Computed values

Substitutional Co in diamond cubic Si (Fd-3m, No. 227) (0 charge state, S = 1/2, near-C3v symmetry) was studied in r2SCAN on HSE06 geometries (remark: not fully relaxed; may be spin-contaminated), where its N↑ − N↓ summed over all Co atoms equals 1.12 electrons and its N↑ − N↓ summed over all Si atoms equals -0.12 electrons.

A Co substitutional on Zn in zincite (ZnO) (0 charge state, S = 3/2, near-C3v symmetry) was studied in r2SCAN on HSE06 geometries, where its N↑ − N↓ summed over all Co atoms equals 2.65 electrons, its N↑ − N↓ summed over all O atoms equals 0.32 electrons and its N↑ − N↓ summed over all Zn atoms equals 0.03 electrons.

Within r2SCAN on HSE06 geometries, a Co substitutional on Ga in ZnGaInO4 (P2/m, No. 10) (Ga/Zn order: rows, defect charge: 0, spin S: 2, approx. point group: Cs) is found to have a N↑ − N↓ summed over all Co atoms of 3.03 electrons, a N↑ − N↓ summed over all Ga atoms of 0.01 electrons, a N↑ − N↓ summed over all In atoms of 0.00 electrons, a N↑ − N↓ summed over all O atoms of 0.91 electrons and a N↑ − N↓ summed over all Zn atoms of 0.04 electrons.

Interstitial Co in monoclinic HfO2 (P21/c) (charge +2, spin 1/2, about Ci symmetry) was studied in HSE06 hybrid DFT, where its N↑ − N↓ summed over all Co atoms equals 1.01 electrons, its N↑ − N↓ summed over all Hf atoms equals 0.00 electrons and its N↑ − N↓ summed over all O atoms equals 0.00 electrons.